Pt3Sn(111)/ML MoS2 / r²SCAN+rVV10 with HSE06 band edges (remark: this method failed a lab check: a barrier's change between two contacts, against spectra) / electron barrier height: 0.658 eV / hole barrier height: 1.419 eV